Simulation summary

We ran GGA-PBEsol on WRuO4 (tungsten ruthenium oxide) (Cmmm, no. 65) and found that its V/N is 11 A^3/atom.
When the Ru-Ir compound Ru5Ir (P-62m, no. 189) is calculated with PET-OMat-S (machine-learned potential), the bulk modulus B_0 is 309 GPa.
We ran HSE on a two-dimensional (2D) nanosheet of Br2S2Zr and found that its E_vac − E_VBM is 6.8 eV.
We ran GGA-PBEsol on the (010) surface plane of La-Ni-Au compound La2NiAu2 (C2/m, no. 12) (6.0 Å film) and found that its surface formation energy is 1.2 J/m².
We ran r²SCAN on the Ca-Pt-Ni compound Ca3Pt2Ni7 (R-3m, no. 166) and found that its average DOS within approximately ±0.4 eV of the Fermi level is 0.804 states/eV per atom, its DOS spin polarization near E_F is -39.72 % and its largest local magnetic moment (spin contribution) is 0.445 Bohr magnetons.
We ran r2SCAN+SOC on the (10-10) surface plane of Sr-Rh-Ga compound Sr6RhGa2 (P-62m, no. 189) (7.6 Å film) (remark: doubtful: it includes the strain energy of another functional's geometry) and found that its surface formation energy is 0.5 J/m².
When neutral antisite germanium on the vanadium sublattice (Ge_V) (6-fold site) in V5GaGe2 (vanadium gallium germanide) (C2/c, no. 15) (32-atom cell) is calculated with HISS, the average DOS within approximately ±0.4 eV of the Fermi level is 0.478 states/eV per atom.
When the ordered In0.25Al0.75P0.5Sb0.5(11-20) surface (P3m1, no. 156) (8.3 Å film) is calculated with DFT-LDA, the E_vac − E_VBM is 5.3 eV.